DFT results

Q: What does GFN1-xTB (tight binding) give for Ga3AlN4 (space group P3m1) (-2.25% uniaxial strain along [0001], other dimensions held)?
A: The ΔE vs. the undeformed cell is 4.106 meV atom⁻¹ and the uniaxial stress (+ tensile, − compressive) is -4.647 GPa.

Task: estimate the SevenNet-0 (machine-learned potential) result for ordered Hf₀.₂₅Ti₀.₇₅N (space group C2/m) (+1.2% biaxial strain in the (100) plane).
Answer: ΔE vs. the undeformed cell 3.105 meV atom⁻¹ and average in-plane normal stress (+ tensile, − compressive) 4.109 GPa

Q: What does EAM (force field) give for Ta7Co6 (space group R-3m) (+2.25% shear strain between [0001] and [11-20])?
A: The ΔE vs. the undeformed cell is 0.533 meV atom⁻¹ and the tangential stress is 0.522 GPa.

Task: estimate the PET-OMAD-S (machine-learned potential) result for In2Ga3Al3N8 (space group Pm) (-1.5% biaxial strain in the (001) plane, other dimensions held).
Answer: ΔE vs. the undeformed cell 7.038 meV atom⁻¹ and average in-plane normal stress (+ tensile, − compressive) -6.486 GPa

Task: estimate the DFT (PBEsol) result for a nanosheet of Sb₂S₃ (+4.8% uniaxial strain along a shortest lattice vector, other dimensions held).
Answer: ΔE vs. the undeformed cell 13.90 meV atom⁻¹ and uniaxial stress (tension positive) 3.499 N/m

Task: estimate the MACE-MPA-0+D3(BJ) (machine-learned potential) result for In₂Ga₂SSe₃ (space group P3m1) (-1% biaxial strain in the (0001) plane).
Answer: ΔE vs. the undeformed cell 1.746 meV atom⁻¹ and average in-plane normal stress (+ tensile, − compressive) -1.043 GPa

Q: What does GFN1-xTB (tight binding) give for Pb₄SnSe₅ (space group I4/mmm) (-1% biaxial strain in the (001) plane)?
A: The ΔE vs. the undeformed cell is 4.993 meV atom⁻¹ and the average in-plane normal stress (+ tensile, − compressive) is -3.144 GPa.

Q: What does GFN1-xTB (tight binding) give for MnP-type NiSi (+1.2% uniaxial strain along [001]) (remark: doubtful: it relaxed to a cell whose proportions differ from the given one's by over 8%)?
A: The ΔE vs. the undeformed cell is 0.683 meV atom⁻¹ and the uniaxial stress (+ tensile, − compressive) is 0.817 GPa.

Q: What does DFT-LDA give for Mo2S2SeTe (space group P3m1) (+2.4% biaxial strain in the (0001) plane, other dimensions held)?
A: The ΔE vs. the undeformed cell is 16.03 meV atom⁻¹ and the average in-plane normal stress (+ tensile, − compressive) is 5.244 GPa.

Task: estimate the DFT (PBEsol) result for ordered GaP₀.₇₅As₀.₂₅ (space group Amm2) (+2.25% uniaxial strain along [100], other dimensions held).
Answer: ΔE vs. the undeformed cell 4.937 meV atom⁻¹ and uniaxial stress (+ tensile, − compressive) 3.325 GPa

Q: What does PET-OMAD-S (machine-learned potential) give for InGaO₃ (space group R32) (-1.5% biaxial strain in the (11-20) plane, other dimensions held)?
A: The ΔE vs. the undeformed cell is 6.531 meV atom⁻¹ and the average in-plane normal stress (+ tensile, − compressive) is -6.433 GPa.

Task: estimate the DFT (PBEsol) result for PbGe₅ (space group C2/m) (+1.5% uniaxial strain along [100]) (remark: doubtful).
Answer: ΔE vs. the undeformed cell 1.424 meV atom⁻¹